[PBEsol] LiCo6Ge6 [P6/mmm], (10-11) surface, 3.7 Å film: surface energy = 1.69 J/m2
[HSE06] Ga4GeSb2Te [I-42m], (100) surface, 15.1 Å film: VBM depth below vacuum = 4.52 eV
[r²SCAN] ZrTi3C2S2 [P3m1]: heat of formation = -1.48 eV/atom
[TM] CrN2 [P-6m2], neutral Cr vacancy, 36-atom cell, N-rich (remark: doubtful: it includes the strain energy of another functional's geometry): energy of formation = 5.15 eV
[PBEsol] magnesium fluorotitanate [R3̄, No. 148], Au replacing Mg, 1 in 4: calculated maximum gap around the Fermi energy = 1.872 eV, calculated HOMO-LUMO gap = 0.000 eV
[r²SCAN] T′-phase lanthanum copper oxide, Pd replacing Cu, 1 in 5: electronic DOS in a window of about ±0.4 eV centered on the Fermi energy = 0.169 states/eV per atom
[PBEsol] K2NiF4-type potassium tetrafluorocobaltate(II), (001) slab, 19.6 Å film: magnetic moment = 0.43 μ_B/atom
[PBEsol] calcium metaplumbate(100) surface [Pnma, No. 62], 11.8 Å film: surface energy = 1.03 J/m2